Calculated properties

MgZr4C3 [R-3m] by DFT (r2SCAN) => net magnetic moment μ 0.00 Bohr magnetons per atom
Sr$_3$TcN$_3$ [Cmcm] by DFT (PBEsol) => heat of formation -0.75 eV/atom
Ca$_4$IrN$_3$ [P2$_1$/m] by r2SCAN+rVV10 => spin polarization P of the electric current (P < 0 for minority spin) 0.0 %, r.m.s. velocity on the Fermi surface 9.17 10⁵ m/s, ω$_p$,min over all directions 0.07 eV, bulk resistivity times mean free path, ρ$_{0λ}$ 37.3 10⁻¹⁶ Ω m², minimum ρλ over the transport axes 12.5 10⁻¹⁶ Ω m², largest intraband plasma frequency 6.01 eV
rock-salt SnSe by r2SCAN+rVV10 => ρ 6.13 g/cc, E$_{hull}$ (compound itself excluded from the hull) 40 meV atom⁻¹, E$_{coh}$ per atom 3.52 eV/atom, total DOS at the Fermi energy 0.01 per eV per atom [expt.: SnSe (Pnma): density = 6.179 g/cm³, cohesive energy = 619 kJ/mol (heats of formation)]
Cs$_2$GeCl$_2$F$_4$ [I4/mmm] by r2SCAN+rVV10 => cell volume per atom 21.7 Å^3/atom
Ba4AlSi3 [C2/m] by DFT (r2SCAN) => heat of formation -0.47 eV/atom
BaCaP2 [R-3m] by DFT (r2SCAN) => ρ 3.39 g/cc, E$_{hull}$ (compound itself excluded from the hull) 422 meV atom⁻¹, E$_{coh}$ per atom 3.56 eV/atom, total DOS at the Fermi energy 0.62 per eV per atom
Cs$_2$ZrI$_2$Cl$_4$ [I4/mmm] by r2SCAN+rVV10 => cell volume per atom 35.2 Å^3/atom
Na$_3$AsS$_4$ [I$\bar{4}$2m] by DFT (r2SCAN) => heat of formation -0.86 eV/atom
CuBe$_3$ [P6$_3$/mmc] by DFT (PBE) => ρ 4.22 g/cc, E$_{hull}$ (compound itself excluded from the hull) 57 meV atom⁻¹, E$_{coh}$ per atom 3.73 eV/atom, total DOS at the Fermi energy 0.22 per eV per atom
Sr$_2$AuAs [Fm$\bar{3}$m] by r2SCAN, of the electrons alone, at long wavelengths => refraction index 4.220, linear birefringence 0.000
Pb$_3$O$_2$F$_2$ [Immm] by r2SCAN+rVV10 => net magnetic moment μ 0.00 Bohr magnetons per atom
Ca$_{10}$V$_6$O$_{25}$ [P$\bar{6}$] by DFT (r2SCAN) => ρ 3.13 g/cc, E$_{hull}$ (compound itself excluded from the hull) -11 meV atom⁻¹, E$_{coh}$ per atom 6.02 eV/atom
HfRhGe [Pnma] by DFT (r2SCAN) => cell volume per atom 16.3 Å^3/atom
Re$_2$BeAlSi$_2$ [P4mm] by DFT (r2SCAN) => ρ 10.15 g/cc, E$_{coh}$ per atom 5.64 eV/atom, total DOS at the Fermi energy 0.573 per eV per atom
TiIrGa [F$\bar{4}$3m] by DFT (r2SCAN) => maximum local moment m$_{max}$ 0.74 μB, μ$_{0M}$ 0.28 T, magnitude of the spin polarisation P at the Fermi energy 53 %, lowest energy among non-FM spin configurations, referenced to FM 48 meV per magnetic atom
Sr4NiPd [Pmc21], wavelength: 633, thickness: 10 by DFT (PBEsol) => spectrally averaged (400–700 nm) volume-normalised absorption of a small nanosphere in water 37.4 μm² per μm³, spectrally averaged (700–1350 nm) volume-normalised absorption of a small nanosphere in water 8.0 μm² per μm³, ⟨ε$_2$^inter⟩ (λ = 800–2500 nm) 29.4
L11 PdAg [R-3m] by PBEsol with the coupling to phonons => electronic specific heat coefficient γ 2.69 mJ/(mol K²)
In$_7$Ga$_3$Sn [I4mm] by DFT (r2SCAN) => heat of formation 0.07 eV/atom
SrGeH$_6$ [R$\bar{3}$m] by hybrid DFT (HSE06) => computed electronic band gap 1.52 eV
CsAgTe [P4/nmm], element: Ag by PBEsol, harmonic => lowest ω$_{opt}$(Γ) (PBEsol, negative if imaginary) -8 cm-1, PBEsol wavenumber of the highest mode at q = 0 with no LO-TO correction 113 cm-1, PBEsol-calculated frequency of the lowest-lying cell-doubling phonon (negative for an unstable mode) -9 cm-1, largest imaginary phonon frequency from PBEsol (shown as negative, 0 if none) -9 cm-1, highest phonon frequency calculated with PBEsol 119 cm-1
KMgSb [P4/nmm] by G0W0 with spin-orbit coupling => computed electronic band gap 2.28 eV
Lu$_2$InGa$_3$O$_9$ [P6$_3$cm] by r2SCAN, averaged at 300 K => average hole effective mass 4.48 m₀
Cd$_2$ZnTeO$_6$ [P2$_1$/c] by r2SCAN+rVV10 => maximum eigenvalue of the hole effective-mass tensor 8.99 m₀, vertical energy spacing from the valence band edge to the next band below 0.02 eV, smallest splitting between the lowest and next conduction bands near the conduction band minimum 2.92 eV, minimum VB1–VB2 splitting over states near the VBM 0.00 eV, abs(E$_c$↑ − E$_c$↓) 0.00 eV, magnitude of the exchange splitting of the valence band edge 0.00 eV